Calculated properties

A Ga atom (bonded to 4 O; 3.98 Å from the defect) at interstitial H (charge -1; as a hydroxyl; nearest metals Zn at 2.4 Å, Zn at 2.5 Å, Zn at 2.6 Å, In at 3.1 Å and Ga at 3.3 Å) in InGaZnO4 (amorphous, low density, 5.24 g/cm³) was studied in DFT (r2SCAN) (remark: not checked against measurements; a learned potential made the glass; metals trap two of the electrons, and in HSE06 such forms are almost never as stable as charge +1; includes a lasting rearrangement of the glass; without the cell's charged background, about 0.2 eV higher per unit of positive charge; with the core hole its sign may differ), where its Ga 1s binding energy shift in the initial-state approximation, relative to the Ga mean in the pristine film equals -0.28 eV and its defect-induced initial-state shift in the Ga 1s binding energy of the same atom equals -0.29 eV.